Computed values

At the DFT (PBEsol) level, ordered Sn$_{0.5}$Ge$_{0.5}$S$_{1.5}$Se$_{0.5}$ (P1, no. 1) (-1.5% isotropic strain within the (001) plane) (remark: doubtful) shows a hole mass (harmonic mean over directions) of 0.497 m_e.
At the DFT (PBEsol) level, Ti4Co3Ni5Sn4 (P-43m) (remark: doubtful: the average over energy may be far from the value at the Fermi level itself, and can even change the other way) shows a density of states within about 0.4 eV of the Fermi level of 0.888 states/eV per atom.